Calculated properties

Ag2 Ge1 Se4 Zn1 [#82], 300 K by DFT (r2SCAN) → median phonon MFP for thermal transport 4.8 nm, median group speed of heat-conducting phonon modes 1.3 km s⁻¹, median lifetime of the phonons responsible for heat conduction 3.9 ps
Sr2SnSbAs [P21/m], at 600 K by r²SCAN+rVV10 → median phonon MFP for thermal transport 14 nm, median group speed of heat-conducting phonon modes 1.6 km s⁻¹, median lifetime of the phonons responsible for heat conduction 7.9 ps
Ba4Mn3ScO12 [R-3m], at 300 K by r²SCAN+U → median phonon MFP for thermal transport 36 nm, median group speed of heat-conducting phonon modes 2.8 km s⁻¹, median lifetime of the phonons responsible for heat conduction 13 ps
La1 O6 Pt1 Sb1 [#149], 600 K by DFT (r2SCAN) → median phonon MFP for thermal transport 16 nm, median group speed of heat-conducting phonon modes 2.6 km s⁻¹, median lifetime of the phonons responsible for heat conduction 6.5 ps
ordered ZnSe0.25S0.75 [#215], 600 K by DFT (r2SCAN) → median phonon MFP for thermal transport 120 nm, median group speed of heat-conducting phonon modes 2.8 km s⁻¹, median lifetime of the phonons responsible for heat conduction 34 ps
barium scandium aluminum telluride Ba2ScAlTe5 [#36], 600 K by r²SCAN+rVV10 → median phonon MFP for thermal transport 8.3 nm, median group speed of heat-conducting phonon modes 1.5 km s⁻¹, median lifetime of the phonons responsible for heat conduction 5.2 ps
magnesium platinum fluoride MgPtF6 [#148], 600 K by DFT (r2SCAN) → median phonon MFP for thermal transport 15 nm, median group speed of heat-conducting phonon modes 2.8 km s⁻¹, median lifetime of the phonons responsible for heat conduction 5.5 ps
HgCrO4 [Cmcm], at 300 K by DFT (r2SCAN) → median phonon MFP for thermal transport 3.9 nm, median group speed of heat-conducting phonon modes 1.6 km s⁻¹, median lifetime of the phonons responsible for heat conduction 2.7 ps
O6 Si1 Te1 Zn1 [#163], 600 K by DFT (r2SCAN) → median phonon MFP for thermal transport 12 nm, median group speed of heat-conducting phonon modes 3.6 km s⁻¹, median lifetime of the phonons responsible for heat conduction 3.1 ps
lithium molybdenum nitride Li6MoN4 [#137], 600 K by DFT (r2SCAN) → median phonon MFP for thermal transport 15 nm, median group speed of heat-conducting phonon modes 4.6 km s⁻¹, median lifetime of the phonons responsible for heat conduction 3.0 ps
barium platinum phosphide BaPt2P3 [#14], 300 K by DFT (r2SCAN) → median phonon MFP for thermal transport 17 nm, median group speed of heat-conducting phonon modes 1.8 km s⁻¹, median lifetime of the phonons responsible for heat conduction 10 ps
ScVSbO6 [C2/c], at 600 K by r²SCAN+U → median phonon MFP for thermal transport 17 nm, median group speed of heat-conducting phonon modes 3.6 km s⁻¹, median lifetime of the phonons responsible for heat conduction 3.3 ps